Computed values

When titanium in place of an tungsten atom in amorphous W₃₉Si₂₃N₃₈ (averaged over the different sites) is calculated with RPBE on r2SCAN geometries (remark: not checked against measurements; a learned potential made the glass), the substitutional energy with respect to bulk titanium and bulk tungsten is -1.96 eV.

When substitutional Ge at the Si site 0.7 Å below the Si/Ti-terminated TiSi(210) surface (cell axes ordered b < c < a) is calculated with BEEF-vdW on rescaled rev-vdW-DF2 geometries (remark: the same calculation in rev-vdW-DF2 missed its lab check on pure metals), the energy to replace one silicon atom with germanium using the elemental solids as reservoirs is 0.17 eV and the solute segregation energy (zero at the corresponding site 5.0 Å deep, negative where this site is more stable) is -0.33 eV.